Simulation summary

According to r2SCAN+D4, C1 Cl2 O1 Pt1 (P-1) has a strongest infrared line of 2146 cm⁻¹, a strength of the strongest infrared line of 1090 km/mol per formula unit, a strength per volume of all the infrared lines of 11.91 km/mol per Å³ and a highest vibration at Γ, without the longitudinal shift of 2168 cm⁻¹.